* cubic La2 O7 Zr2 (Fd-3m, #227): PW91 average electron effective mass 1.10 m₀
* tetragonal Al1 Ga1 N2 (P-4m2, #115): PET-OMat-S (machine-learned potential) mean atomic volume 11.2 Å^3/atom
* tetragonal Ca4 O1 P1 Sb1 (I4mm, #107): MACE-MPA-0 (machine-learned potential) elastic stiffness coefficient c44 32.47 GPa
* tetragonal Cr1 Fe1 Nb2 (P4/mmm, #123): GGA-PBEsol mean atomic volume 14.0 Å^3/atom
* Y2CO (R-3m), Cl substituting for O, 1 in 7: GGA-PBEsol (remark: doubtful) ΔE_sub 3.00 eV
* orthorhombic Ga1 In1 N2 (Pmc2_1, #26), (0 1 0) surface, 5.8 Å slab: GGA-PBEsol average distance from each atom to its closest neighbor 1.952 Å, vertical distance between the film's topmost and bottommost nuclei 3.764 Å, smallest interatomic separation 1.914 Å
* Ge-III, (0 0 1) surface, H-terminated 10.5 Å slab: GGA-PBEsol slab thickness between the outermost non-H nuclei 8.991 Å, minimum pair distance r_min (H atoms omitted) 2.421 Å
* Ta2AsP (Imm2): SevenNet-l3i5 (machine-learned potential) (remark: without LO-TO splitting) ω_max(Γ) 338 cm⁻¹
* wurtzite GaAs (P6_3mc, #186), (11-20) surface, 4.0 Å slab: HSE06@PBE EA 3.46 eV [experimental value: GaAs (F-43m): electron affinity = 4.07 eV (p-type)]
* monoclinic As1 Ga3 In3 Sb5 (Cm, #8): LAK (remark: doubtful: it includes the strain energy of another functional's geometry) enthalpy of mixing ΔH_mix from the Cm end members Ga6AsSb5 and In6AsSb5 14.08 meV/atom
* cubic Mo1 O1 S1 (F-43m, #216), (1 1 0) surface, 5.9 Å slab: GGA-PBE calculated bandgap energy 0.00 eV
* orthorhombic Ge1 Sc2 Se2 Te2 (Imm2, #44): GGA-PBEsol mean atomic volume 25.3 Å^3/atom
* rhombohedral Al2 Ga1 In1 O6 (R3, #146): GGA-PBE average electron effective mass 0.33 m₀
* orthorhombic Ba1 O5 Sr4 (Immm, #71), (0 1 0) surface, 10.4 Å slab: GGA-PBEsol EA 1.14 eV
* Zn4TeS3 (P-43m): Stillinger-Weber (force field) mean atomic volume 22.1 Å^3/atom
* diamond (C), (1 1 1) surface, H-terminated 6.2 Å slab: PET-OMAD-S (machine-learned potential) surface energy γ relative to the bulk crystal and gas-phase H2 -0.901 J/m^2
* NaFeAs, (100) film, about 14 Å thick (on the ordered crystal's own axes), with Pb for the outermost As: r²SCAN+rVV10 (remark: doubtful: the cells may be in different spin or electronic states, so their differences needn't come from the stated change) net magnetization 1.01 μ_B/atom
* trigonal Al1 N3 Sc1 Y1 (P3m1, #156), (11-20) surface, 7.9 Å slab: GGA-PBE (remark: doubtful: it includes the strain energy of another functional's geometry) surface energy σ 2.01 J/m^2
* tetragonal Al2 N5 Sc3 (I4/mmm, #139), (1 1 0) surface, 6.5 Å slab: optB88-vdW (remark: doubtful: it includes the strain energy of another functional's geometry) surface energy σ 1.35 J/m^2
* monoclinic Br2 Cs1 I4 Rb1 Sn1 (Cm, #8): HSEsol (remark: doubtful: it includes the strain energy of another functional's geometry) enthalpy of mixing ΔH_mix from the Imm2 end members Cs2SnBr2I4 and Rb2SnBr2I4 -4.262 meV/atom
* trigonal Ge3 N8 Si3 (P31c, #159), Al atom occupying a Si lattice site, on 1 of 6 sublattice sites: PET-OMat-S (machine-learned potential) ΔE_sub 0.81 eV
* hexagonal Be2 Br1 N2 Y1 (P-6m2, #187), (11-20) surface, 4.7 Å slab: GGA-PBE (remark: doubtful: the cells may differ in a second way, such as a distortion that only some of them made, so their differences needn't come from the stated change) calculated bandgap energy 1.20 eV
* hexagonal Sc1 Zn3 (P6_3/mmc, #194), (0001) surface, 4.3 Å slab: GGA-PBEsol surface energy σ 1.33 J/m^2
* GaAlO3 (R3c), (11-20) surface, 7.3 Å film: DFT-LDA EA 5.13 eV